DFT results

Crystal	Symmetry	Functional	Tuned SR EXX fraction [%]	⟨r²⟩ − ⟨r⟩² of the Wannier function used for tuning [Å²]
KBi(CO3)2	C2/c	an optimally tuned hybrid (PBE-based)	31.7	1.83
RbHgCrO4	C2/m	an optimally tuned hybrid (PBE-based)	18.5	1.31
CuC4N3	Ima2	an optimally tuned hybrid (PBE-based)	27.2	1.88
post-titanite CaGe2O5	-	an optimally tuned hybrid (PBE-based)	27.5	0.92
La3Cu3P4	I-43d	an optimally tuned hybrid (PBE-based)	14.8	4.33
NaZrReH6	F-43m	an optimally tuned hybrid (PBE-based)	10.2	3.12
BaBr2F	C2/m	an optimally tuned hybrid (PBE-based)	45.7	4.39
AsTeI	P3m1	an optimally tuned hybrid (PBE-based)	25.7	3.58
Li2HfN2	P-3m1	an optimally tuned hybrid (PBE-based)	19.4	1.75
Ca7Mg5Te4O24	R3	an optimally tuned hybrid (PBE-based)	28.4	1.42
Hg2WO4	C2/c	an optimally tuned hybrid (PBE-based)	42.9	2.55
bromargyrite (AgBr)	-	an optimally tuned hybrid (PBE-based)	36.0	1.88
LiAg3Br4	Pm-3m	an optimally tuned hybrid (PBE-based)	40.3	1.82
Li5ReO6	C2/m	an optimally tuned hybrid (PBE-based)	22.3	1.08
demicheleite-(I) (BiSI)	Pnma	an optimally tuned hybrid (PBE-based)	33.7	2.97
Bi2O2S	Pnnm	an optimally tuned hybrid (PBE-based)	19.9	3.31
Te2SeO7	Pmn2_1	an optimally tuned hybrid (PBE-based)	26.7	1.05
TiWSb2O8	P1	an optimally tuned hybrid (PBE-based)	20.8	1.09
defect chalcopyrite ZnGa2Se4	-	an optimally tuned hybrid (PBE-based)	31.6	2.35
Tl2MgSiSe4	I-42m	an optimally tuned hybrid (PBE-based)	31.5	3.05
LuAgSe2	R-3m	an optimally tuned hybrid (PBE-based)	31.0	2.65
Tl2SrO2	P-3m1	an optimally tuned hybrid (PBE-based)	16.8	3.37
wurtzite-derived Mg2SbN3	-	an optimally tuned hybrid (PBE-based)	23.9	1.49
SrGa4O7	C2/c	an optimally tuned hybrid (PBE-based)	28.0	1.02
ZrO(SO4)	I-4m2	an optimally tuned hybrid (PBE-based)	24.8	1.29
HgInAlS4	I-4	an optimally tuned hybrid (PBE-based)	30.4	1.95
KAu(SH)2	C2	an optimally tuned hybrid (PBE-based)	39.9	2.12
Ba3SbI3	Pmmm	an optimally tuned hybrid (PBE-based)	29.0	6.14